DFT results

1. As-on-Ga substitution close to the Al₂O₃/In₀.₅Ga₀.₅As(001) interface, In₀.₅Ga₀.₅As cation-terminated, 0.6 Å deep in In₀.₅Ga₀.₅As, measured from interface 1 (upper cation-terminated (001) face of In₀.₅Ga₀.₅As against Al₂O₃), 2 As + 2 O neighbours: TASK (remark: one site in one model; shallow levels aren't counted) charge state with the lowest formation energy at every Fermi level in the In₀.₅Ga₀.₅As gap 0.00 e